DFT results

Formula; Theory; Formation energy with respect to the atom in crystalline silicon [eV]; Reaction energy ΔE for the diffusion step [eV]; Migration barrier height ΔEm [eV]
Si diffusion step along the Si(I)-O-Si(IV) linkage at the Si(110)-SiO2 boundary strained by +1.7% (structure A, across 28, 150° Si-O-Si angle); HSE06; 2.02; 1.12; 2.72